Relaxed structures from a DFT study of Cr on Si's site at the Si core of the basal 30° Shockley partial in SiC (P63mc)

They can include metastable forms and reference structures, such as a clean host or a free molecule. Learned potentials proposed many of the starting structures, and made any amorphous part.

The defect in the dipole's cell (C448CrSi447, net moment 2 μB), relaxed in r2SCAN:
896
Lattice="19.1785 -20.1684 -0.681 18.2296 20.1684 0.7312 0 0 12.3107" pbc="T T T"
Si 11.869 0.265 0.047
Si 20.818 -2.199 0.134
C 15.396 -0.33 0.087
C 17.268 -17.958 0.191
Si 20.834 -17.333 0.195
C 20.886 -15.443 0.248
C 20.897 -5.352 0.243
Si 19.105 -4.728 0.23
C 19.052 -2.833 0.159
C 24.432 -2.8 0.186
Si 15.491 -2.218 0.194
Si 26.208 -2.137 0.197
C 15.55 -15.435 0.285
Si 19.112 -14.809 0.259
C 19.139 -12.913 0.291
C 24.504 -12.926 0.315
Si 15.581 -12.288 0.325
Si 20.923 -12.287 0.291
C 15.59 -10.403 0.325
C 20.931 -10.396 0.303
Si 17.367 -9.771 0.302
Si 22.714 -9.762 0.324
C 17.36 -7.878 0.285
C 22.706 -7.86 0.318
Si 15.581 -7.26 0.299
Si 20.918 -7.242 0.284
C 15.562 -5.375 0.272
Si 13.781 -4.755 0.312
Si 24.473 -4.696 0.279
C 13.742 -2.862 0.276
Si 10.25 -2.318 0.337
C 13.802 -12.903 0.364
C 10.255 -10.39 0.427
C 26.289 -10.403 0.385
Si 12.034 -9.774 0.376
C 12.032 -7.892 0.356
Si 10.252 -7.285 0.417
Si 26.285 -7.211 0.393
C 10.249 -5.413 0.421
C 26.281 -5.299 0.359
Si 28.073 -9.768 0.451
C 28.068 -7.856 0.477
Si 8.479 -4.784 0.496
Si 29.896 -4.699 0.544
C 8.486 -2.906 0.535
C 31.674 -5.351 0.597
C 29.94 -2.802 0.604
Si 8.667 0.248 0.592
C 3.219 -2.845 0.666
Si 4.998 -2.222 0.65
Si 31.753 -2.192 0.69
C 5.073 -0.327 0.748
C 31.879 -0.298 0.837
Si 3.324 0.312 0.777
Si 35.42 0.32 0.837
Si 30.142 0.344 0.91
C 3.424 2.203 0.873
Si 7.051 2.788 0.938
C 8.848 2.115 0.989
C 30.201 2.242 1.025
Si 33.738 2.845 0.961
C 7.091 4.686 0.996
Si 5.304 5.339 0.964
Si 7.114 7.861 1.041
Si 28.479 2.971 1.142
Si 10.7 5.297 1.123
Si 32.015 5.374 1.069
C 10.694 7.212 1.124
C 28.489 4.827 1.163
Si 26.709 5.42 1.24
C 26.706 7.298 1.232
Si 12.476 7.853 1.206
Si 28.485 7.905 1.172
C 12.467 9.753 1.216
Si 24.926 10.399 1.228
C 24.928 12.281 1.223
Si 12.474 12.923 1.248
C 24.998 2.252 1.315
C 12.499 4.684 1.259
C 23.182 4.753 1.322
Si 16.078 5.349 1.328
Si 21.404 5.373 1.343
C 16.054 7.246 1.284
C 21.384 7.264 1.31
Si 17.829 7.876 1.304
Si 23.153 7.897 1.284
C 17.819 9.765 1.293
C 23.149 9.776 1.266
Si 14.25 10.389 1.262
Si 19.597 10.399 1.292
C 14.254 12.29 1.282
C 19.604 12.292 1.3
Si 17.828 12.915 1.308
Si 23.158 12.909 1.27
C 17.853 14.804 1.339
C 23.174 14.792 1.301
Si 16.081 15.437 1.339
Si 21.41 15.431 1.337
Si 25.073 0.353 1.437
C 14.342 2.19 1.423
C 19.707 2.216 1.428
Si 12.525 2.786 1.354
Si 17.919 2.837 1.427
Si 23.223 2.865 1.372
C 17.866 4.726 1.359
C 16.132 17.333 1.4
Si 17.922 17.963 1.417
C 23.342 -0.297 1.526
Si 19.807 0.321 1.535
C 18.001 19.858 1.495
C 18.059 -0.321 1.575
Si 14.453 0.298 1.601
C 19.929 -17.961 1.719
Si 18.165 -17.33 1.738
C 16.394 -2.846 1.732
C 21.73 -2.822 1.695
Si 18.15 -2.21 1.686
Si 23.501 -2.181 1.689
C 12.663 -0.351 1.694
C 18.213 -15.44 1.793
Si 16.444 -14.806 1.823
Si 21.791 -14.815 1.795
C 21.818 -12.916 1.821
Si 18.248 -12.289 1.832
C 18.258 -10.401 1.839
Si 20.037 -9.765 1.837
C 14.693 -7.88 1.847
C 20.029 -7.87 1.824
Si 18.246 -7.251 1.816
C 18.225 -5.363 1.78
C 23.582 -5.334 1.82
Si 16.441 -4.738 1.793
Si 21.782 -4.717 1.776
C 27.207 -2.721 1.816
Si 12.828 -2.234 1.808
C 16.467 -12.913 1.853
Si 12.92 -12.275 1.913
Si 23.608 -12.294 1.851
C 12.925 -10.397 1.906
C 23.61 -10.396 1.87
Si 14.7 -9.77 1.866
Si 25.395 -9.76 1.914
C 25.388 -7.848 1.921
Si 12.912 -7.266 1.883
Si 23.598 -7.23 1.862
C 12.893 -5.379 1.867
Si 11.113 -4.758 1.944
Si 27.192 -4.654 1.904
Si 9.363 -9.774 1.975
C 9.361 -7.898 1.962
Si 7.589 -7.276 2.022
Si 28.967 -7.224 2.034
C 7.597 -5.401 2.045
C 11.067 -2.832 1.951
C 28.976 -5.318 2.051
Si 5.838 -4.75 2.105
Si 7.665 -2.259 2.117
Si 29.052 -2.159 2.144
Si 32.582 -4.723 2.16
C 5.876 -2.856 2.163
C 32.632 -2.826 2.228
Si 2.347 -2.209 2.216
C 7.826 -0.367 2.195
Si 34.431 -2.202 2.266
C 2.419 -0.314 2.293
Si 0.666 0.317 2.315
Si 6.025 0.287 2.277
Si 27.635 0.55 2.347
C 34.52 -0.307 2.365
Si 32.762 0.329 2.402
C 6.125 2.175 2.445
Si 4.343 2.82 2.43
C 29.274 -0.293 2.455
C 32.844 2.219 2.495
C 4.394 4.714 2.488
Si 9.782 2.727 2.62
Si 31.091 2.861 2.566
C 9.793 4.645 2.625
C 31.123 4.75 2.614
Si 8.003 5.309 2.559
C 8.013 7.222 2.583
C 27.619 2.369 2.705
Si 29.368 5.419 2.694
C 29.373 7.296 2.703
Si 9.797 7.85 2.652
C 9.79 9.755 2.68
Si 11.572 10.392 2.746
Si 25.851 2.918 2.825
C 25.827 4.791 2.798
Si 13.397 5.329 2.8
Si 24.054 5.397 2.845
C 13.378 7.231 2.761
C 24.042 7.282 2.821
Si 15.156 7.866 2.811
Si 20.494 7.884 2.846
Si 25.816 7.904 2.777
C 15.145 9.759 2.807
C 20.486 9.77 2.83
C 25.814 9.777 2.759
Si 16.927 10.394 2.829
Si 22.262 10.402 2.809
C 11.571 12.3 2.772
C 16.933 12.291 2.842
C 22.268 12.291 2.811
Si 15.153 12.915 2.831
Si 20.495 12.915 2.839
C 11.608 2.135 2.897
C 22.356 2.23 2.93
C 15.192 4.713 2.868
C 20.528 4.736 2.894
Si 18.746 5.361 2.89
C 18.722 7.255 2.85
C 15.178 14.807 2.862
C 20.517 14.801 2.87
Si 18.749 15.435 2.888
C 18.795 17.329 2.946
C 26.054 -0.247 2.99
Si 22.446 0.335 3.046
C 17.039 2.206 2.976
Si 15.24 2.824 2.95
Si 20.577 2.848 2.953
C 15.404 -0.334 3.132
C 20.699 -0.311 3.093
Si 17.15 0.311 3.089
C 19.05 -2.833 3.239
Si 20.815 -2.199 3.214
C 17.268 -17.959 3.267
Si 20.835 -17.336 3.269
C 20.885 -15.448 3.322
Si 19.112 -14.811 3.336
C 15.562 -5.375 3.346
C 20.896 -5.352 3.321
Si 19.104 -4.728 3.308
C 13.743 -2.867 3.333
C 24.448 -2.787 3.262
Si 15.492 -2.222 3.259
Si 26.236 -2.117 3.281
Si 11.793 0.255 3.295
C 15.55 -15.435 3.361
C 13.801 -12.904 3.44
C 19.138 -12.914 3.365
C 24.511 -12.923 3.387
Si 15.578 -12.287 3.397
Si 20.921 -12.285 3.358
C 15.589 -10.403 3.398
C 20.931 -10.396 3.377
Si 17.366 -9.77 3.378
Si 22.714 -9.763 3.402
C 12.032 -7.892 3.434
C 17.36 -7.878 3.36
C 22.705 -7.862 3.396
Si 15.581 -7.26 3.376
Si 20.917 -7.243 3.361
C 26.283 -5.299 3.435
Si 13.782 -4.758 3.384
Si 24.48 -4.689 3.355
C 10.255 -10.389 3.505
C 26.292 -10.403 3.462
Si 12.035 -9.774 3.452
Si 28.074 -9.767 3.528
Si 10.252 -7.287 3.486
Si 26.287 -7.211 3.469
C 10.247 -5.416 3.492
C 28.069 -7.855 3.554
Si 8.476 -4.791 3.584
Si 29.894 -4.7 3.626
C 8.474 -2.917 3.646
Si 10.229 -2.316 3.598
C 31.673 -5.351 3.675
C 3.22 -2.844 3.737
C 29.936 -2.803 3.694
Si 4.999 -2.222 3.719
Si 31.748 -2.187 3.775
C 5.082 -0.327 3.792
Si 3.329 0.311 3.834
Si 8.594 0.262 3.841
C 31.86 -0.294 3.933
Si 35.422 0.319 3.915
C 3.427 2.201 3.948
Si 30.102 0.352 4.005
Si 7.037 2.802 4.023
Si 33.738 2.845 4.038
Si 5.303 5.343 4.042
C 8.813 2.138 4.085
C 30.204 2.24 4.109
C 7.084 4.695 4.075
Si 32.016 5.374 4.146
Si 7.119 7.862 4.116
C 10.218 -0.507 4.16
Si 28.474 2.928 4.229
C 28.485 4.803 4.245
Si 10.702 5.297 4.197
C 10.693 7.212 4.2
C 12.505 4.688 4.33
Si 26.711 5.415 4.319
C 26.708 7.295 4.309
Si 12.475 7.852 4.283
Si 28.485 7.907 4.25
C 12.467 9.753 4.294
C 23.149 9.777 4.343
Si 14.25 10.389 4.339
Si 24.926 10.4 4.305
C 24.929 12.282 4.3
Si 12.473 12.923 4.326
Si 23.158 12.909 4.345
C 24.998 2.262 4.39
Si 12.538 2.796 4.426
Si 23.224 2.866 4.447
C 17.865 4.725 4.437
C 23.182 4.754 4.399
Si 16.077 5.348 4.406
Si 21.405 5.373 4.42
C 16.053 7.245 4.362
C 21.384 7.265 4.387
Si 17.829 7.876 4.382
Si 23.153 7.897 4.362
C 17.819 9.765 4.37
Si 19.597 10.399 4.37
C 14.254 12.291 4.36
C 19.604 12.292 4.378
Si 17.828 12.915 4.386
C 17.853 14.804 4.417
C 23.174 14.792 4.373
Si 16.082 15.437 4.416
Si 21.41 15.431 4.412
Si 25.112 0.37 4.497
C 14.358 2.191 4.495
C 19.704 2.215 4.507
Si 17.916 2.835 4.506
C 16.133 17.333 4.477
Si 17.922 17.963 4.495
C 23.363 -0.289 4.587
Si 19.797 0.32 4.615
C 18.002 19.858 4.574
C 18.042 -0.32 4.656
Si 14.538 0.297 4.663
C 19.933 -17.961 4.797
Si 18.165 -17.333 4.815
C 21.854 -12.937 4.846
C 16.383 -2.842 4.811
C 21.734 -2.82 4.77
Si 18.143 -2.209 4.765
Si 23.506 -2.174 4.762
C 12.848 -0.366 4.751
C 18.211 -15.446 4.867
Si 16.443 -14.806 4.9
Si 21.795 -14.82 4.864
C 16.458 -12.912 4.926
Si 18.24 -12.286 4.903
Si 23.621 -12.289 4.927
C 18.255 -10.399 4.915
C 23.615 -10.394 4.946
Si 14.706 -9.777 4.944
Si 20.035 -9.767 4.912
C 14.705 -7.893 4.925
C 20.027 -7.867 4.899
Si 18.244 -7.251 4.894
Si 23.6 -7.228 4.937
C 12.927 -5.418 4.944
C 18.221 -5.362 4.859
C 23.584 -5.333 4.894
Si 16.436 -4.737 4.871
Si 21.784 -4.716 4.852
C 27.198 -2.731 4.897
Si 12.874 -2.261 4.881
Si 12.922 -12.274 4.99
C 12.927 -10.396 4.984
Si 25.398 -9.757 4.991
C 9.364 -7.89 5.04
C 25.391 -7.846 4.998
Si 12.929 -7.286 4.961
Si 11.154 -4.838 5.018
Si 27.189 -4.657 4.982
C 11.167 -3.008 5.02
Si 9.365 -9.771 5.053
Si 7.588 -7.278 5.101
Si 28.966 -7.225 5.112
C 7.59 -5.405 5.125
C 28.974 -5.322 5.13
Si 5.828 -4.756 5.183
Si 32.583 -4.724 5.237
C 5.843 -2.87 5.243
Si 7.602 -2.252 5.199
Si 29.022 -2.148 5.223
C 32.637 -2.828 5.303
Si 2.354 -2.209 5.293
Si 34.433 -2.202 5.343
C 7.615 -0.358 5.295
C 2.438 -0.314 5.37
C 34.527 -0.307 5.44
Si 0.674 0.316 5.393
Si 5.929 0.302 5.368
C 29.161 -0.262 5.516
Si 32.773 0.33 5.471
C 6.103 2.187 5.525
Si 4.335 2.829 5.509
C 32.848 2.22 5.573
Si 31.096 2.863 5.64
C 4.393 4.715 5.565
Si 8.005 5.31 5.636
Si 9.801 2.74 5.687
C 9.799 4.652 5.702
C 31.125 4.752 5.691
C 8.012 7.222 5.662
Si 9.796 7.849 5.731
C 27.59 2.372 5.778
Si 29.37 5.421 5.763
C 13.376 7.229 5.839
C 29.375 7.297 5.778
C 9.79 9.755 5.757
C 25.815 9.779 5.836
Si 11.572 10.392 5.823
C 10.245 -0.515 5.899
Si 25.837 2.929 5.899
C 15.191 4.713 5.949
C 25.821 4.798 5.877
Si 13.395 5.326 5.881
Si 24.051 5.401 5.923
C 18.722 7.255 5.928
C 24.041 7.284 5.898
Si 15.155 7.865 5.889
Si 20.494 7.884 5.924
Si 25.817 7.904 5.854
C 15.145 9.758 5.885
C 20.487 9.77 5.907
Si 16.926 10.394 5.907
Si 22.263 10.403 5.887
C 11.571 12.3 5.85
C 16.932 12.29 5.92
C 22.269 12.292 5.889
Si 15.154 12.914 5.908
Si 20.496 12.915 5.917
C 15.179 14.806 5.94
C 20.518 14.802 5.948
C 25.947 -0.285 6.046
C 11.639 2.154 5.956
C 22.36 2.23 6.007
Si 15.236 2.823 6.031
Si 20.579 2.847 6.03
C 20.529 4.736 5.971
Si 18.747 5.36 5.967
Si 18.75 15.436 5.965
C 18.798 17.331 6.023
Si 22.457 0.335 6.114
Si 27.589 0.554 6.142
C 17.036 2.206 6.058
C 15.396 -0.33 6.243
C 20.708 -0.311 6.166
Si 11.869 0.265 6.202
Si 17.146 0.311 6.187
C 17.268 -17.959 6.347
C 19.052 -2.833 6.314
C 24.432 -2.799 6.341
Si 15.491 -2.218 6.349
Si 20.818 -2.199 6.289
Si 20.834 -17.332 6.35
C 15.551 -15.434 6.441
C 20.886 -15.432 6.403
Si 19.098 -14.817 6.415
C 19.066 -12.938 6.447
Cr 20.923 -12.322 6.446
C 17.361 -7.878 6.44
Si 20.918 -7.247 6.44
C 15.562 -5.375 6.427
C 20.897 -5.354 6.398
Si 19.105 -4.729 6.385
Si 24.474 -4.695 6.434
C 13.742 -2.862 6.431
Si 26.208 -2.137 6.352
C 13.802 -12.904 6.519
C 24.509 -12.927 6.47
Si 15.581 -12.288 6.48
C 15.591 -10.404 6.48
C 20.934 -10.355 6.459
C 26.291 -10.402 6.54
Si 12.035 -9.774 6.531
Si 17.368 -9.772 6.458
Si 22.721 -9.761 6.48
C 12.032 -7.892 6.512
C 22.711 -7.856 6.473
Si 15.582 -7.26 6.454
Si 26.287 -7.21 6.548
C 26.281 -5.299 6.514
Si 13.781 -4.756 6.467
Si 10.25 -2.318 6.492
C 10.256 -10.391 6.583
Si 28.073 -9.768 6.607
C 28.068 -7.855 6.633
Si 10.252 -7.285 6.573
C 10.249 -5.413 6.577
Si 8.479 -4.785 6.651
Si 29.896 -4.699 6.699
C 8.486 -2.906 6.691
Si 8.667 0.247 6.747
C 31.673 -5.351 6.752
C 3.219 -2.845 6.821
C 29.94 -2.801 6.759
Si 4.998 -2.222 6.806
Si 31.753 -2.192 6.845
C 5.073 -0.327 6.904
Si 3.324 0.312 6.932
C 31.879 -0.297 6.992
Si 35.42 0.32 6.993
C 3.425 2.203 7.028
Si 30.142 0.344 7.066
C 8.849 2.114 7.145
Si 7.052 2.787 7.093
Si 33.738 2.845 7.116
Si 5.306 5.337 7.12
C 30.202 2.242 7.181
C 7.092 4.684 7.151
Si 32.016 5.375 7.225
Si 7.118 7.861 7.197
Si 28.479 2.971 7.297
C 28.49 4.827 7.318
Si 10.7 5.297 7.278
C 10.693 7.212 7.28
Si 28.486 7.905 7.328
C 12.499 4.684 7.414
Si 26.709 5.42 7.396
C 16.054 7.246 7.439
C 26.707 7.298 7.387
Si 12.475 7.853 7.362
Si 23.153 7.897 7.44
C 12.466 9.753 7.372
C 17.819 9.765 7.448
C 23.149 9.776 7.421
Si 14.25 10.389 7.417
Si 19.597 10.399 7.448
Si 24.926 10.399 7.383
C 14.254 12.29 7.437
C 24.928 12.281 7.378
Si 12.473 12.923 7.404
Si 23.158 12.908 7.425
C 24.998 2.252 7.471
Si 12.525 2.786 7.51
Si 23.223 2.865 7.527
C 17.866 4.726 7.514
C 23.182 4.753 7.477
Si 16.078 5.349 7.483
Si 21.404 5.372 7.498
C 21.384 7.264 7.465
Si 17.829 7.876 7.46
C 19.604 12.292 7.455
Si 17.828 12.915 7.464
C 17.853 14.804 7.495
C 23.174 14.792 7.456
Si 16.081 15.438 7.494
Si 21.41 15.431 7.492
Si 25.073 0.353 7.592
C 14.342 2.19 7.578
C 19.707 2.216 7.584
Si 17.919 2.837 7.583
C 16.132 17.333 7.555
Si 17.922 17.963 7.572
C 18.06 -0.321 7.73
C 23.343 -0.297 7.682
Si 19.807 0.321 7.69
C 18.002 19.858 7.65
Si 18.15 -2.21 7.842
Si 23.501 -2.181 7.845
C 12.663 -0.351 7.85
Si 14.453 0.298 7.756
C 19.93 -17.959 7.875
Si 18.164 -17.332 7.896
C 18.225 -5.363 7.936
Si 16.441 -4.738 7.948
Si 21.782 -4.718 7.931
C 16.394 -2.845 7.888
C 21.73 -2.822 7.851
C 18.211 -15.446 7.953
Si 16.443 -14.806 7.981
Si 21.798 -14.822 7.961
C 16.459 -12.913 8.016
C 21.856 -12.938 8.042
Si 18.239 -12.286 7.999
Si 23.622 -12.289 8.011
C 18.256 -10.399 7.998
C 23.616 -10.393 8.026
Si 14.701 -9.771 8.023
Si 20.035 -9.766 7.999
C 14.694 -7.88 8.002
C 20.028 -7.867 7.984
Si 12.913 -7.266 8.039
Si 18.246 -7.251 7.973
Si 23.6 -7.228 8.017
C 12.894 -5.379 8.023
C 23.582 -5.333 7.976
C 27.207 -2.721 7.972
Si 12.828 -2.234 7.963
Si 12.921 -12.275 8.069
C 12.926 -10.397 8.062
Si 9.363 -9.774 8.13
Si 25.398 -9.757 8.071
C 9.361 -7.898 8.117
C 25.39 -7.846 8.076
Si 11.113 -4.758 8.099
Si 27.192 -4.654 8.06
C 11.067 -2.832 8.106
Si 7.589 -7.276 8.177
Si 28.967 -7.223 8.19
C 7.597 -5.401 8.2
C 28.976 -5.318 8.207
Si 5.838 -4.75 8.26
Si 32.582 -4.723 8.315
C 5.876 -2.856 8.319
Si 7.665 -2.259 8.272
Si 29.052 -2.159 8.3
C 32.632 -2.825 8.383
Si 2.347 -2.209 8.371
Si 34.431 -2.202 8.422
C 7.827 -0.368 8.35
C 2.419 -0.314 8.448
Si 6.026 0.286 8.432
C 34.52 -0.307 8.521
Si 0.666 0.318 8.471
Si 27.636 0.55 8.503
C 29.274 -0.293 8.611
Si 32.762 0.329 8.557
C 6.127 2.173 8.6
Si 4.346 2.817 8.585
C 4.399 4.709 8.643
C 32.844 2.219 8.651
Si 31.092 2.861 8.722
Si 8.003 5.309 8.715
C 8.012 7.222 8.741
Si 9.782 2.727 8.775
C 9.793 4.645 8.781
C 31.124 4.75 8.77
Si 29.369 5.418 8.85
Si 9.796 7.85 8.809
C 9.789 9.756 8.835
C 27.62 2.369 8.861
C 13.377 7.231 8.916
C 29.374 7.296 8.859
Si 25.817 7.903 8.932
C 25.815 9.777 8.914
Si 11.571 10.392 8.901
C 11.571 12.3 8.928
Si 25.852 2.918 8.98
C 15.192 4.713 9.023
C 20.528 4.736 9.049
C 25.827 4.791 8.953
Si 13.397 5.329 8.955
Si 18.746 5.361 9.046
Si 24.054 5.397 9
C 18.722 7.255 9.006
C 24.043 7.282 8.976
Si 15.156 7.866 8.966
Si 20.494 7.884 9.001
C 15.145 9.759 8.962
C 20.486 9.77 8.985
Si 16.926 10.394 8.984
Si 22.262 10.402 8.965
C 16.932 12.291 8.998
C 22.268 12.291 8.966
Si 15.153 12.915 8.986
Si 20.495 12.915 8.994
C 15.178 14.807 9.018
C 20.517 14.801 9.025
Si 18.749 15.435 9.043
C 26.055 -0.247 9.146
C 11.608 2.135 9.052
C 17.039 2.206 9.131
C 22.356 2.23 9.086
Si 15.24 2.824 9.106
Si 20.577 2.847 9.108
C 18.795 17.329 9.101
C 20.7 -0.311 9.248
Si 17.15 0.311 9.244
Si 22.446 0.335 9.202
C 15.404 -0.334 9.287
C 17.268 -17.959 9.425
Si 20.835 -17.336 9.428
C 19.05 -2.833 9.395
C 24.449 -2.786 9.417
Si 15.492 -2.222 9.414
Si 20.815 -2.199 9.369
Si 26.237 -2.117 9.436
C 15.55 -15.435 9.519
C 20.885 -15.446 9.484
Si 19.112 -14.811 9.493
C 19.138 -12.914 9.527
Si 20.922 -12.285 9.534
C 20.931 -10.395 9.54
Si 17.365 -9.77 9.536
C 17.36 -7.878 9.517
Si 15.581 -7.26 9.532
Si 20.918 -7.242 9.519
C 15.562 -5.375 9.502
C 20.896 -5.352 9.477
Si 13.782 -4.757 9.54
Si 19.104 -4.728 9.464
Si 24.48 -4.689 9.511
C 13.743 -2.866 9.488
Si 11.792 0.255 9.451
C 13.801 -12.904 9.599
C 24.512 -12.923 9.553
Si 15.578 -12.287 9.56
C 15.589 -10.403 9.557
C 26.292 -10.402 9.619
Si 12.035 -9.774 9.607
Si 22.714 -9.763 9.557
C 12.032 -7.892 9.589
C 22.705 -7.861 9.551
Si 10.252 -7.287 9.641
Si 26.287 -7.21 9.625
C 10.247 -5.416 9.647
C 26.283 -5.299 9.591
C 10.255 -10.389 9.661
Si 28.074 -9.767 9.685
C 28.069 -7.855 9.71
Si 8.476 -4.79 9.74
C 31.673 -5.351 9.83
Si 29.894 -4.7 9.782
C 8.474 -2.917 9.801
C 29.936 -2.803 9.849
Si 10.229 -2.316 9.753
C 3.22 -2.844 9.893
Si 4.999 -2.221 9.875
Si 31.748 -2.188 9.93
C 5.082 -0.327 9.947
Si 3.329 0.311 9.99
Si 8.594 0.262 9.996
C 31.86 -0.294 10.088
Si 35.422 0.319 10.071
C 3.427 2.201 10.103
Si 30.102 0.352 10.161
C 8.813 2.138 10.241
Si 7.037 2.803 10.178
Si 33.738 2.845 10.194
C 7.084 4.695 10.231
Si 5.303 5.344 10.199
C 10.218 -0.507 10.315
C 30.204 2.24 10.265
Si 32.016 5.374 10.303
Si 7.119 7.862 10.277
Si 28.474 2.928 10.384
C 28.485 4.803 10.4
Si 10.702 5.297 10.352
C 10.693 7.212 10.356
Si 12.475 7.852 10.439
Si 28.485 7.907 10.406
C 12.467 9.753 10.449
C 24.998 2.262 10.545
C 12.505 4.688 10.485
Si 26.711 5.415 10.474
C 16.053 7.245 10.517
C 21.384 7.265 10.542
C 26.708 7.295 10.465
Si 17.829 7.876 10.538
Si 23.153 7.897 10.517
C 17.819 9.765 10.526
C 23.149 9.777 10.498
Si 14.25 10.389 10.495
Si 19.597 10.399 10.526
Si 24.926 10.4 10.46
C 14.254 12.291 10.515
C 19.604 12.292 10.533
C 24.929 12.282 10.455
Si 12.473 12.923 10.482
Si 17.828 12.915 10.542
Si 23.158 12.909 10.501
C 23.174 14.792 10.529
Si 12.538 2.796 10.581
Si 23.224 2.866 10.602
C 17.865 4.725 10.592
C 23.182 4.754 10.554
Si 16.077 5.348 10.561
Si 21.405 5.373 10.575
C 17.853 14.804 10.573
Si 16.082 15.437 10.572
Si 21.41 15.431 10.567
C 16.133 17.333 10.633
C 23.363 -0.288 10.742
Si 25.113 0.37 10.653
C 14.358 2.191 10.65
C 19.704 2.215 10.662
Si 17.916 2.835 10.661
Si 17.922 17.963 10.65
C 18.002 19.858 10.729
C 18.042 -0.32 10.811
Si 14.538 0.297 10.818
Si 19.797 0.32 10.77
C 21.734 -2.819 10.926
Si 18.143 -2.209 10.92
Si 23.506 -2.173 10.917
C 12.848 -0.366 10.906
C 19.932 -17.962 10.953
Si 18.166 -17.331 10.972
C 18.214 -15.441 11.027
Si 21.788 -14.811 11.032
C 18.222 -5.363 11.014
C 23.583 -5.334 11.049
Si 16.436 -4.737 11.027
Si 21.785 -4.715 11.008
C 16.383 -2.842 10.967
Si 12.874 -2.261 11.037
Si 16.444 -14.806 11.057
C 16.467 -12.912 11.089
C 21.817 -12.913 11.069
Si 12.92 -12.274 11.147
Si 18.248 -12.289 11.069
Si 23.608 -12.293 11.086
C 12.926 -10.396 11.14
C 18.257 -10.4 11.073
C 23.611 -10.396 11.103
Si 14.704 -9.776 11.1
Si 20.037 -9.765 11.074
Si 25.395 -9.759 11.147
C 14.704 -7.893 11.08
C 20.028 -7.87 11.059
Si 12.929 -7.286 11.116
Si 18.245 -7.251 11.05
Si 23.598 -7.23 11.093
C 12.927 -5.418 11.1
Si 27.189 -4.658 11.138
C 27.198 -2.731 11.053
Si 9.364 -9.77 11.208
C 9.364 -7.89 11.196
C 25.389 -7.847 11.153
Si 11.153 -4.837 11.173
C 11.167 -3.008 11.176
Si 7.587 -7.278 11.256
Si 28.966 -7.225 11.268
C 7.589 -5.405 11.281
C 28.974 -5.322 11.285
Si 5.828 -4.756 11.339
Si 32.583 -4.724 11.392
C 5.843 -2.87 11.398
Si 7.602 -2.251 11.354
Si 2.354 -2.209 11.449
Si 29.023 -2.148 11.379
C 32.637 -2.829 11.459
Si 34.433 -2.202 11.498
C 7.614 -0.357 11.451
C 2.437 -0.314 11.525
Si 0.674 0.316 11.549
Si 5.928 0.303 11.524
C 34.527 -0.308 11.596
Si 32.773 0.33 11.626
C 29.162 -0.263 11.671
C 6.101 2.189 11.68
C 32.847 2.22 11.729
Si 4.333 2.832 11.665
C 4.388 4.722 11.72
Si 9.801 2.74 11.843
Si 31.095 2.863 11.796
C 31.125 4.751 11.847
Si 8.005 5.31 11.792
C 8.014 7.222 11.82
C 27.591 2.372 11.934
C 9.799 4.653 11.858
Si 29.37 5.421 11.919
C 29.374 7.297 11.933
Si 9.797 7.849 11.887
C 9.79 9.755 11.913
C 25.821 4.798 12.033
Si 13.395 5.326 12.036
C 13.376 7.229 11.995
Si 15.155 7.865 12.044
Si 25.817 7.904 12.009
C 15.145 9.758 12.04
C 25.815 9.779 11.991
Si 11.572 10.392 11.979
Si 22.263 10.403 12.042
C 11.571 12.3 12.006
C 22.269 12.292 12.044
C 10.245 -0.515 12.055
C 11.639 2.154 12.111
Si 25.837 2.929 12.055
C 15.191 4.713 12.104
C 20.529 4.736 12.126
Si 18.747 5.36 12.123
Si 24.051 5.401 12.078
C 18.722 7.255 12.083
C 24.041 7.284 12.054
Si 20.494 7.884 12.079
C 20.487 9.77 12.063
Si 16.926 10.394 12.062
C 16.933 12.29 12.075
Si 15.154 12.914 12.064
Si 20.496 12.915 12.072
C 15.179 14.806 12.095
C 20.518 14.802 12.103
Si 18.75 15.436 12.121
C 25.948 -0.285 12.202
C 17.036 2.206 12.213
C 22.36 2.23 12.163
Si 15.236 2.823 12.186
Si 20.579 2.847 12.185
C 18.798 17.331 12.179
C 20.708 -0.311 12.321
Si 17.146 0.311 12.342
Si 22.457 0.336 12.269
Si 27.59 0.554 12.297
